Calculated properties

Within DFT-r2SCAN, LiCuAl (P-3m1) is found to have a bulk modulus B0 of 70 GPa. W10FeAl (P3m1) was studied in DFT-r2SCAN, where its highest magnetic moment on any atom equals 2.69 μ_B, its μ_0M_s equals 0.00 T, its magnitude of the spin polarization at the Fermi level equals 0.00 % and its energetic preference for ferromagnetism over the lowest-lying alternative ordering equals -175 meV per magnetic atom. Pt2Nb4N3 (P-3m1) was studied in DFT-r2SCAN, where its shear modulus of elasticity equals 89 GPa and its E equals 242 GPa. The (170) surface of Zr3Ni (Cmcm) (no spin) was studied in DFT-r2SCAN, where its E_vac − EF equals 3.84 eV. a (11-20)-oriented CaLaLuO2F4 surface (P3m1) was studied in DFT-r2SCAN, where its surface energy per unit area equals 0.84 J/m^2. Within DFT-r2SCAN, a neutral missing Ir atom (V_Ir) in FeIr2 (Immm) (Ir-rich) is found to have a defect formation enthalpy ΔHf of 1.74 eV. Cd3TeS2 (Fdd2) was studied in r2SCAN+rVV10, where its shear modulus of elasticity equals 15 GPa and its E equals 42 GPa. Ba5Sr2O5(O2)2 (I4/mmm) was studied in TASK, where its computed E_gap equals 2.38 eV. Within r2SCAN+rVV10, a (011)-oriented NbPS surface (Immm) is found to have an E_vac − EF of 5.35 eV. CsGaS2-mC16 was studied in DFT-HSE06, where its computed minimum direct band gap equals 4.31 eV and its computed SOC-corrected band gap equals 4.30 eV. a (20-21)-oriented La5NiBi3 surface (P-62m) was studied in DFT-r2SCAN, where its surface energy per unit area equals 0.83 J/m^2. Within DFT-r2SCAN, the (131) surface of KCaBiF6 (Cmcm) is found to have a surface energy per unit area of 0.30 J/m^2.